Calculated properties

r2SCAN+rVV10 predicts that cubic struvite analogue CsMgAsO4·6H2O has a net moment of 0.00 μB/atom.
rev-vdW-DF2 predicts that PtSnBr6 [R-3, No. 148] has a density of 5.31 g/cm³ and an energy above competing phases of 28 meV/atom.
r²SCAN predicts that LiYbO2 [I41/amd] has a calculated band gap of 0.43 eV.
r²SCAN predicts that LuOBr (lutetium oxybromide) [R-3m, No. 166] has an energy of formation of -3.15 eV/atom.
r²SCAN predicts that CsRbKTe3 [Amm2, No. 38] has an energy of formation of -1.03 eV/atom.
r2SCAN+rVV10 predicts that MnCrO3(OH) [P21, No. 4] has an energy of formation of -2.00 eV/atom.
GGA-PBE gives Ge3Si2O10 [P-6, No. 174] an energy of formation of -2.04 eV/atom.
r²SCAN predicts that Zr2TiGeO8 [I-42m, No. 121] has an energy of formation of -3.08 eV/atom.
optB86b-vdW predicts that AsSeI [R-3m, No. 166] has a net moment of 0.00 μB/atom.
HSEsol gives KAcSiS4 [Ama2, No. 40] a volume of 25.4 Å³/atom.
r²SCAN gives K3NiO2(O2)2 [C2/c, No. 15] a largest atomic moment of 0.67 μB, a magnetisation of 0.19 T and a lead of parallel spins over the best other order of 3 meV per magnetic atom.
r²SCAN predicts that CsBiO2 [C2/c, No. 15] has a volume of 24.6 Å³/atom.